Calculated properties

HSE06 on r2SCAN geometries run on amorphous phase of InGaZnO4 (3 K/ps quench), H atom (neighbours In at 1.80 Å (which has 5 O), Zn at 1.94 Å (4 O), Zn at 2.12 Å (4 O); nearest O at 2.17 and 2.44 Å) at interstitial H (charge -1; as H on metal; nearest metals In at 1.8 Å, Zn at 1.9 Å, Zn at 2.1 Å, Zn at 2.3 Å and In at 3.2 Å) (remark: such values missed their lab check, which had only other elements; a learned potential made the glass; usually not the lowest form at this charge; includes a lasting rearrangement of the glass; the sign means little, as η is near 1) finished: electric quadrupole coupling constant C_Q of the ²H nucleus = 0.035 MHz, EFG asymmetry parameter η = 0.92